Calculated properties

When cesium tin triiodide (Pm3̄m) (lattice fixed to that of CsSnBr₃) is calculated with PET-MAD-S 1.6+D3(BJ) (machine-learned potential), the bulk modulus is 42 GPa.

We ran DFT-PBEsol on RuCoNi (I4mm) (lattice fixed to that of FeCoNi) (remark: doubtful) and found that its magnetization M is 0.12 μ_B/atom.

We ran GFN1-xTB (tight binding) on ordered Sn₀.₂Ge₀.₄Si₀.₄ (Cm) and found that its mean atomic volume is 24.6 A^3/atom.

We ran DFT-PBEsol on ZrRuN₂ (R3̄m) (+1.5% uniaxial deformation along [112̄0]) and found that its E_strained − E_unstrained is 3.403 meV atom⁻¹ and its uniaxial stress (+ tensile, − compressive) is 7.148 GPa.

We ran HSE06@PBE on ordered NaCl₀.₆I₀.₄ (C2/m) ((001) in-plane biaxial strain of -0.5%) and found that its calculated minimum direct band gap is 4.417 eV.

When WC-type tantalum mononitride (+1% biaxial strain in (0001), no Poisson relaxation) is calculated with DFT-PBEsol, the mean NN distance is 2.229 Å, the distance from nitrogen to the closest atom in its first coordination shell is 2.229 Å and the d_max from N to its first coordination shell is 2.229 Å.

When Ga2Al2SiO8 (C2/m) (-1.6% biaxial strain in the (001) plane) is calculated with DFT-PBE, the mean atomic volume is 10.0 A^3/atom.

We ran DFT-r2SCAN on SnGeTe2 (P4/mmm) (+3% biaxial strain in the (001) plane, other dimensions held) and found that its E_strained − E_unstrained is 20.59 meV atom⁻¹ and its average of the two in-plane principal stresses (tension taken as positive) is 3.509 GPa.

When rutile tungsten(IV) oxide (P4₂/mnm) is calculated with LAK, the average DOS within approximately ±0.2 eV of the Fermi level is 0.256 states/eV per atom.

We ran DFT-r2SCAN on GeSi2O6 (C222) (+1% uniaxial strain along [100]) (remark: doubtful) and found that its m_h* (harmonic average over directions) is 2.779 m0.

We ran DFT-PBEsol on Sn6C5 (C2/m) and found that its calculated band gap is 0.00 eV.

When Cs₄Mn₃ZnF₁₂ (R3̄m) is calculated with PBE+U, the magnetization M is 0.25 μ_B/atom.